First-principles data

Calculations on the (100) surface of Rb2CrCl4 (I4/mmm) (12.4 Å film) with TM yield an E_vac − EF of 3.4 eV.
Calculations on a slab cut parallel to the (101) plane of Pt₃Ga (about 9 Å thick, with Pd for the outermost Pt) with GGA-PBEsol yield an E_vac − EF of 5.0 eV.
With optPBE-vdW, we obtain for the (110) face of In₅PAs₄ (I4/mmm) (11.2 Å film) an E_vac − EF of 4.7 eV.
With r²SCAN, we obtain for the (101̄0) face of Nb₂CoNi₃ (P6₃/mmc) (8.2 Å film) (remark: doubtful) an E_vac − EF of 4.3 eV.
Calculations on the (100) face of Nb₂Al₃ (C2/m) (6.9 Å film) with r²SCAN (remark: doubtful) yield an E_vac − EF of 4.1 eV.
Calculations on the (010) face of Mg₂PtPd₃ (Cmmm) (18.2 Å film) with HSE06 yield an E_vac − EF of 4.4 eV.
Calculations on the (001) face of WPt₂ (Cmcm) (4.5 Å film) with MVS yield an E_vac − EF of 5.0 eV.
With r²SCAN+SOC, we obtain for the (110) surface of BaSrSi (F-43m) (8.2 Å film) (remark: doubtful) an E_vac − EF of 2.7 eV.